DFT results

- orthorhombic platinum digermanide (010) [Pnnm, No. 58], 12.4 Å film: RPBE work function Φ 4.32 eV